| Compound | Case | Method | Remark | ΔEB(Zn 1s, initial state) with respect to the pristine-film Zn average [eV] | Initial-state contribution to the Zn 1s binding energy shift, referenced to the same atom with no defect present [eV] |
|---|---|---|---|---|---|
| a-InGaZnO (In:Ga:Zn = 5:1:6) | Zn atom (bonded to 4 O; 2.81 Å from the defect) at interstitial H (charge -1; as a hydroxyl; nearest metals In at 2.7 Å, Zn at 2.7 Å, Ga at 2.8 Å, Zn at 2.8 Å and Zn at 3.3 Å) | DFT (r2SCAN) | not checked against measurements; a learned potential made the glass; it may ionize in a larger cell; metals trap two of the electrons, and in HSE06 such forms are almost never as stable as charge +1; without the cell's charged background, about 0.2 eV higher per unit of positive charge; with the core hole its sign may differ | -0.36 | 0.13 |